Calculated properties

HSE06-D3(BJ)//r2SCAN+rVV10 gives the etch reaction ZrF4(s) + 3 CH4(g) → ZrF(CH3)3(g) + 3 HF(g) of ZrF4 (bulk) in C2/c (remark: only r2SCAN+rVV10 has a lab check's verdict) a net reaction energy per atom removed of 9.35 eV.
HSE06-D3(BJ)//r2SCAN+rVV10 gives the reaction Al* + 3 F* + NH3(g) → Al vacancy + AlF3(NH3)(g) at a top Al atom (originally bonded to 5 F) on α-AlF3(11-20) (1.39 nm² cell) (remark: not checked against measurements) a net reaction energy per atom removed of 2.09 eV.